[r2SCAN] MnKO4 (100) surface (space group No. 62), outermost layer O, subsurface Mn, 2 O and KO, from the bulk band edges: electron affinity = 6.40 eV
[HSE06] half-Heusler SnAuSc (110) surface (space group No. 216), outermost layer SnAuSc, subsurface SnAuSc, from the bulk band edges: electron affinity = 4.00 eV
[r²SCAN+rVV10] ordered Mg0.25Cd0.75S (110) surface (space group No. 215), outermost layer Cd2S2, subsurface MgCdS2, from the bulk band edges: electron affinity = 4.50 eV
[r²SCAN+rVV10] BeCd3Te4 (110) surface (space group No. 121), outermost layer CdBeTe2, subsurface Te, from the bulk band edges: electron affinity = 3.87 eV
[HSE06] IrNiF6 (10-12) surface (space group No. 163), outermost layer 2 F, subsurface 2 F, from the bulk band edges: electron affinity = 7.33 eV
[r2SCAN] Al2SrO4 (001) surface (space group No. 4), outermost layer AlO, subsurface Al, from the bulk band edges: electron affinity = 2.26 eV
[r2SCAN] BaAs2O6 (021) surface (space group No. 15), outermost layer 3 O, subsurface O, from the bulk band edges: electron affinity = 3.72 eV
[HSE06] Zn2CuCa2P3 (10-12) surface (space group No. 194), outermost layer half a layer of Ca, subsurface Cu (out of CuP2), 2 P (out of CuP2), Zn, half a layer of Ca and Zn, from the bulk band edges: electron affinity = 1.95 eV
[HSE06] In2Sr2O5 (010) surface (space group No. 12), outermost layer In2Sr2O5, subsurface In2Sr2O5, from the bulk band edges: electron affinity = 2.08 eV
[HSE06] SnIn2MgAs4 (110) surface (space group No. 121), outermost layer In2As2, subsurface MgSnAs2, from the bulk band edges: electron affinity = 4.56 eV
[r²SCAN+rVV10] ordered W0.5Mo0.5Se2 (0001) surface (space group No. 164), outermost layer Se, subsurface Mo, Se, Se and W, from the bulk band edges: electron affinity = 4.12 eV
[r2SCAN] high-temperature monoclinic BiPO4 (101) surface, outermost layer O, subsurface O and BiP, from the bulk band edges: electron affinity = 3.15 eV
[HSE06] ordered GeTe0.5Se0.5 (110) surface (space group No. 26), outermost layer Ge2TeSe, subsurface Ge2TeSe, from the bulk band edges: electron affinity = 3.92 eV
[HSE06] Ca2Ru2O7 (space group Ima2), (101) surface, ending in half a plane of O over O and 2 O, from the bulk band edges: electron affinity = 4.49 eV
[r2SCAN] Cu2GaBSe4 (space group I-4), (110) surface, ending in Se over CuGa, from the bulk band edges: electron affinity = 3.76 eV
[HSE06] C4H14MnN8O6 (space group P-1), (121) surface, ending in O over H, from the bulk band edges: electron affinity = 4.44 eV
[r²SCAN+U] NiCu2SiO5 (001) surface (space group No. 12), outermost layer Cu, subsurface 2 O, from the bulk band edges: electron affinity = 4.61 eV
[r²SCAN+rVV10] SrCaMgSbP (space group Cmc21), (100) surface, ending in SrCaMgSbP over SrCaMgSbP, from the bulk band edges: electron affinity = 2.64 eV
[HSE06] ordered Mg0.2Hg0.8S (10-10) surface (space group No. 156), outermost layer Mg2Hg3S5, subsurface Hg5S5, from the bulk band edges: electron affinity = 5.33 eV
[HSE06] alpha-VO(TeO3) (space group P21/c), (001) surface, ending in O over OTe, from the bulk band edges: electron affinity = 3.89 eV
[r2SCAN] Sc2GeO5 (space group C2/c), (10-1) surface, ending in O over ScO, from the bulk band edges: electron affinity = 2.90 eV
[r²SCAN+rVV10] Te (10-11) surface (space group No. 148), outermost layer Te, subsurface Te, Te, Te and Te, from the bulk band edges: electron affinity = 4.30 eV [experiment: Te (P3121): electron affinity = 4.6 eV]
[r2SCAN] double perovskite BiNdSr2O6 (001) surface, outermost layer O, subsurface 2 Sr, from the bulk band edges (remark: 4f levels left out): electron affinity = 2.12 eV
[r2SCAN] Y2Ge2O7 (space group P43212), (100) surface, ending in O (out of YGeO2) over half a plane of O, half a plane of O, YGeO (out of YGeO2) and Y, from the bulk band edges: electron affinity = 3.24 eV